Computed values

Compound	Space group	Functional	Remark	Formation enthalpy [eV atom⁻¹]	expt.
triclinic Ti4Ta4CrMo	No. 2	MACE-MPA-0 (machine-learned potential)	-	-0.01	-
monoclinic K2SnHfSe4	No. 10	LDA	-	-1.14	-
cubic LiNbRhTl	No. 216	LDA	-	-0.24	-
trigonal In2GaAl3As6	No. 157	SevenNet-l3i5 (machine-learned potential)	-	-0.37	-
monoclinic ZnH4O2Br2	No. 12	r²SCAN	-	-1.07	ZnH4O2Br2 (Immm): formation enthalpy -923.9 kJ/mol (298 K)
tetragonal Hg2GeTe4	No. 121	GGA-PBEsol	-	-0.07	-
orthorhombic Sc4Se3SCl4	No. 42	r2SCAN+D3(BJ)	-	-2.25	-
trigonal WMoSi2C4	No. 156	OFR2	doubtful: it includes the strain energy of another functional's geometry	0.14	-
trigonal AgAlTe2	No. 156	r2SCAN+D3(BJ)	-	-0.28	-
orthorhombic Hf2AlSi2	No. 71	GGA-PBEsol	-	-0.70	-
Be2CdZn2Te5	I-4m2	HSE	-	-0.53	-
rhombohedral Zr2Au3In2	No. 166	HSE	-	-0.36	-
RbAgTl2BrCl3	Pm	LAK	doubtful: it includes the strain energy of another functional's geometry	-1.40	-
rhombohedral Ga2Al5As7	No. 160	AM05	doubtful: it includes the strain energy of another functional's geometry	-0.40	-
tetragonal RuIr	No. 123	SCAN	-	-0.08	-
trigonal MgZn3Se3Te	No. 156	MACE-MPA-0 (machine-learned potential)	-	-0.78	-
trigonal KLiPdCl6	No. 149	r²SCAN	-	-1.28	-
orthorhombic CdMg2Se3	No. 71	HSE	-	-1.12	-
cubic Zr4Rh4Bi3Sb	No. 215	LDA	-	-0.79	-
Zr3Cu4Ga2	P-62m	GGA-PBEsol	-	-0.40	-
tetragonal ZrNbSn	No. 139	MACE-MPA-0 (machine-learned potential)	-	-0.41	-
K2ZnGeO4	I-4	r²SCAN	-	-1.88	-
Al2Ga2Sb3P	Cmm2	PET-OMat-S (machine-learned potential)	-	-0.19	-
hexagonal Y3AuAl3Si2	No. 189	HSE	-	-0.78	-
Pb4STe3	R3m	GAM	doubtful: it includes the strain energy of another functional's geometry	-0.22	-
orthorhombic TaW2	No. 65	r2SCAN+D3(BJ)	-	-0.10	-
triclinic Au4SnGe3As4	No. 1	r²SCAN	-	-0.09	-
KNaAl2Si2	P4mm	GGA-PBEsol	-	-0.09	-
Mg4TaNbN6	C2	r2SCAN+D3(BJ)-ATM+SOC	-	-1.32	-
monoclinic WAlO4	No. 12	LDA	doubtful: it includes the strain energy of another functional's geometry	-2.88	-
monoclinic LaN2	No. 15	GAM	-	-0.64	-
hexagonal Sc2CS	No. 194	PET-MAD-S 1.6 (machine-learned potential)	-	-1.59	-